## P21/c monoclinic phase of HfO$_2$ with Be dopants at 3.12% of cation sites and charge-neutralizing O vacancies at 1.56% of sites, coherent with the (111) plane of the polar phase at +2% biaxial strain, in its own most stable orientation, one SQS supercell (Hf$_{31}$BeO$_{63}$)
r2SCAN+rVV10 results
mean net Bader charge of O: -1.36 e